DFT results

Within HSE06 hybrid DFT, K$_{10}$O$_{3}$Br$_{4}$ [No. 139] is found to have a theoretical band-gap energy of 2.2 eV. Ag2RuF6 [#12] was studied in r2SCAN meta-GGA, where its mean combined spin moment of each Ru atom and the polarization it induces equals 2 Bohr magnetons. Within r2SCAN meta-GGA, Y2Co2NiB6 [Cmmm] is found to have a principal component of the electric field gradient at the yttrium site of 5.47 ×10²¹ V/m², an asymmetry parameter of the electric field gradient at Y of 0.71, a principal component of the electric field gradient at the cobalt site of 1.35 ×10²¹ V/m², an asymmetry parameter of the electric field gradient at Co of 0.43, an absolute value of the nuclear quadrupole coupling constant of cobalt of 13.7 MHz and a highest Co NQR frequency of 2.87 MHz. Within r²SCAN+rVV10 shifted to the HSE06 gap, C$_{16}$H$_{24}$CoN$_{2}$O$_{14}$S$_{2}$ [No. 2] is found to have a theoretical excess of the optical onset over the energy gap of 0.69 eV, a threshold energy for direct absorption of 10 per micrometer of 3.24 eV, a direct optical absorption coefficient α at λ = 589 nm of 0.00 per μm and an ideal solar conversion efficiency of a 0.5 micron thick PV cell without phonon-assisted absorption of 4.3 %. Within r2SCAN meta-GGA, ordered K$_{0.5}$Li$_{0.5}$HgCl$_{3}$ [No. 148] is found to have an E$_{g}$ (r2SCAN, no SOC) of 3.08 eV. Within r2SCAN meta-GGA, PbMnPtO6 [P-31c] is found to have a mean atoms-in-molecules (AIM) charge on Pb of 2.14 e, a mean atoms-in-molecules (AIM) charge on Mn of 2.00 e, a mean atoms-in-molecules (AIM) charge on Pt of 1.71 e and a mean atoms-in-molecules (AIM) charge on O of -0.98 e. Within r²SCAN+U, Mn$_{6}$O$_{7}$F$_{5}$ [No. 1] is found to have a formation energy of -2.3 eV atom⁻¹. SrPdAsO6 [P312] was studied in r2SCAN meta-GGA, where its avg. Bader vol. (Sr) equals 17.6 Å³, its avg. Bader vol. (Pd) equals 10.7 Å³, its avg. Bader vol. (As) equals 5.8 Å³ and its avg. Bader vol. (O) equals 14.1 Å³. Sr2Pt4Si3Sb [P-4m2] was studied in r2SCAN meta-GGA, where its absolute value of the nuclear quadrupole coupling constant of antimony equals 259 MHz and its highest Sb NQR frequency equals 77.6 MHz. YFe$_{4}$Al [No. 216] was studied in r2SCAN meta-GGA, where its distance between nearest iron atoms equals 2.51 Å, its shortest Fe–Al bond length equals 2.95 Å and its shortest Y–Fe bond length equals 2.95 Å. Within r2SCAN meta-GGA, ordered Ba$_{0.5}$Sr$_{0.5}$PdTl$_{2}$ [No. 38] is found to have a N(E$_{F}$) of 0.48 per eV per atom. Ho3Pt2Ga9 [Immm] was studied in r2SCAN meta-GGA, where its shear modulus of elasticity equals 60.0 GPa, its Young's modulus equals 150 GPa, its Poisson's ratio equals 0.25, its density ρ equals 9.95 g/cc, its B equals 100 GPa and its Ranganathan–Ostoja-Starzewski anisotropy index equals 0.44. ZnSnSi$_{4}$O$_{10}$ [No. 130] was studied in r2SCAN meta-GGA, where its shortest Si–O bond length equals 1.61 Å, its shortest Zn–O bond length equals 2.03 Å and its shortest Sn–O bond length equals 2.36 Å. Zr$_{5}$Ir$_{6}$Zn [No. 71] was studied in r2SCAN meta-GGA, where its shortest Zr–Ir bond length equals 2.73 Å and its shortest Ir–Zn bond length equals 2.79 Å. Within r2SCAN meta-GGA, NiIr2Te4 [Fd-3m] is found to have a N(E$_{F}$) of 0.24 per eV per atom. Within HSE06 hybrid DFT, Li$_{4}$CrTaO$_{6}$ [No. 5] is found to have a theoretical band-gap energy of 4.8 eV. Within r2SCAN meta-GGA, Er$_{2}$OS$_{2}$ [No. 14] is found to have a mean atoms-in-molecules (AIM) charge on Er of 2.06 e, a mean atoms-in-molecules (AIM) charge on O of -1.42 e and a mean atoms-in-molecules (AIM) charge on S of -1.35 e. Within r²SCAN+U shifted to the HSE06 gap, ZnNiMnO$_{4}$ [No. 91] is found to have a theoretical excess of the optical onset over the energy gap of 0.63 eV, a threshold energy for direct absorption of 10 per micrometer of 3.42 eV, a direct optical absorption coefficient α at λ = 589 nm of 0.00 per μm and an ideal solar conversion efficiency of a 0.5 micron thick PV cell without phonon-assisted absorption of 3.0 %. Au$_{2}$ZnGa [No. 123] was studied in r2SCAN meta-GGA, where its D(E$_{F}$) with spin-orbit interaction equals 0.27 per eV per atom. LaFe$_{2}$Ni$_{3}$ [No. 191] was studied in r2SCAN meta-GGA, where its reflectance at 450 nm equals 60 %, its reflectance at 550 nm equals 57 %, its reflectance at 633 nm equals 59 % and its reflectance at 650 nm equals 60 %. Mo3Ru [Pm-3n] was studied in r2SCAN meta-GGA, where its unscreened plasma energy of the conduction electrons equals 5.07 eV, its first (lowest) plasmon energy equals 11.26 eV, its plasmonic figure of merit −ε′/ε″ at 633 nm equals 0.31, its α$_{s}$ (opaque sample) equals 28 %, its T$_{vis}$ of a 10 nm film equals 11 % and its mean imaginary dielectric constant ε₂ due to interband transitions at wavelengths of 800 to 2500 nm equals 86. Within r2SCAN meta-GGA, Ca$_{4}$IrIn [No. 2] is found to have a N(E$_{F}$) of 0.41 per eV per atom. Sr5Rh2Zn5 [C2/m] was studied in r2SCAN meta-GGA, where its imaginary part of the interband dielectric function at 3 eV equals 7.4 and its imaginary part of the interband dielectric function at 5 eV equals 2.7. Sr$_{6}$Mn$_{2}$RuO$_{12}$ [No. 12] was studied in r²SCAN+U, where its bulk modulus B equals 131 GPa. C12H12N2O5S [P-1] was studied in r²SCAN+rVV10, where its shortest H–O bond length equals 0.98 Å, its shortest H–N bond length equals 1.05 Å, its shortest C–H bond length equals 1.08 Å, its shortest C–N bond length equals 1.34 Å and its shortest O–S bond length equals 1.45 Å. Within r2SCAN meta-GGA, TaMnFeCo [No. 216] (remark: metallic, and in good metals electrons carry most of the heat) is found to have a Pugh ratio (K/G) of 2.36, a longitudinal wave speed c$_{L}$ of 5.36 km/s, a shear-wave speed c$_{s}$ of 2.79 km/s, a Debye sound velocity v$_{D}$ of 3.12 km/s, a T$_{Debye}$ of 396 K and a lower limit of lattice thermal conductivity of 1.1 W/mK. HfTiMoPt [No. 216] was studied in r2SCAN meta-GGA, where its D(E$_{F}$) with spin-orbit interaction equals 0.35 per eV per atom. EuIrGe$_{2}$ [No. 63] was studied in r2SCAN meta-GGA, where its formation energy equals -0.7 eV atom⁻¹. Within r2SCAN meta-GGA, Rh$_{2}$GaSi [No. 123] is found to have a Rh 4d partial density of states at the Fermi level per eV per Rh atom of 0.36, a Ga 4s partial density of states at the Fermi level per eV per Ga atom of 0.065, a Ga 4p partial density of states at the Fermi level per eV per Ga atom of 0.14 and a Si 3p partial density of states at the Fermi level per eV per Si atom of 0.17. Within r²SCAN + SOC, ZnSn$_{2}$F$_{6}$ [No. 14] is found to have a valence-band spin splitting Δ$_{v}$ of 0.00 meV, an α (VB spin splitting) of 0.00 eV Å, a conduction band spin-splitting energy of 0.00 meV and a linear spin-splitting coefficient of the conduction band of 0.00 eV Å. Within r²SCAN shifted to the HSE06 gap, Sr2ZnH6 [P-3m1] is found to have a static refractive index n(0) of 2.18, an electronic dielectric constant of 4.74, a real refractive index (589 nm) of 2.28, a Δn (long-wavelength limit) of 0.041, a refractive-index anisotropy at 589 nm of 0.047 and a threshold energy for direct absorption of 1 per micrometer of 3.49 eV. Within r2SCAN meta-GGA, Co$_{3}$GeSb$_{5}$ [No. 10] is found to have an avg. Bader vol. (Co) of 13.3 Å³, an avg. Bader vol. (Ge) of 19.1 Å³ and an avg. Bader vol. (Sb) of 23.2 Å³.